Task: estimate the r2SCAN result for a gallium-on-arsenic antisite paired with a missing arsenic atom in zinc-blende AsGa in F-43m (charge +1, atom: As with 4 Ga at 2.41 to 2.50 Å, 4.6 Å from the defect).
Answer: Bader charge of As (ground state) -0.65 e and change in the Bader charge of As (from the perfect crystal) 0.02 e